Computed values

Q: What does PW6B95-D3(BJ)//ωB97X-D3(BJ) give for an intermediate of the gas-phase ligand exchange Al(CH3CH(CH3)O)(CH3)2 + SiH2Cl2 → Al(CH3)2Cl + SiH2ClOCH(CH3)2 (off-path singlet with both the original and the newly formed bonds) (remark: not checked against measurements)?
A: The enthalpy at 298 K with respect to the infinitely separated reactants is -66.0 kJ/mol.

Q: What does PBE0-D3(BJ)//ωB97X-D3(BJ) give for an intermediate in the gas-phase ligand metathesis Ga(CH3)3 + TiCl4 → Ga(CH3)2Cl + Ti(CH3)Cl3 (singlet, both breaking and forming bonds present) (remark: not checked against measurements)?
A: The enthalpy at 298 K with respect to the infinitely separated reactants is 0.3 kJ/mol.